Zn<sub>5</sub>Ti (space group Cmmm) / DFT-HSE06 / N(E) within ~0.2 eV of E<sub>F</sub> 0.397 states/eV per atom / modulus of rigidity (Hill average) 50.80 GPa / Hill-averaged Young's modulus 128.8 GPa / Poisson's ratio (Voigt–Reuss–Hill average) 0.268 / polycrystalline longitudinal elastic wave velocity v<sub>l</sub> 4.811 km s⁻¹ / polycrystalline transverse sound velocity 2.708 km s⁻¹
Ti<sub>3</sub>Y (space group Cmcm) / DFT-PBEsol / N(E) within ~0.2 eV of E<sub>F</sub> 1.020 states/eV per atom / modulus of rigidity (Hill average) 39.00 GPa / Hill-averaged Young's modulus 101.6 GPa / Poisson's ratio (Voigt–Reuss–Hill average) 0.302 / polycrystalline longitudinal elastic wave velocity v<sub>l</sub> 5.291 km s⁻¹ / polycrystalline transverse sound velocity 2.817 km s⁻¹